DFT results

We ran r2SCAN+rVV10 on Ca2GeO4(101) (Pnma) covered by CdBr2(0001) (P63mc) [4H polytype] and found that its interface separation energy is 0.268 J m⁻², its minimum interfacial distance is 3.15 angstrom and its interface dipole potential is 0.124 eV. When BiInO3(010) (Pna21) covered by BaSnO3(110) (Pm-3m), fit 2 is calculated with r2SCAN+rVV10, the interface separation energy is 2.52 J m⁻², the minimum interfacial distance is 2.09 angstrom and the interface dipole potential is 0.0390 eV. We ran r2SCAN+rVV10 on WSe2(0001) (P63/mmc) covered by YOF(0001) (R-3m) and found that its interface separation energy is 0.284 J m⁻², its minimum interfacial distance is 3.10 angstrom and its interface dipole potential is -0.0392 eV. When SrO2(001) (I4/mmm) covered by NaF(100) (Fm-3m) is calculated with r2SCAN+rVV10, the interface separation energy is 0.332 J m⁻², the minimum interfacial distance is 2.63 angstrom and the interface dipole potential is -0.442 eV.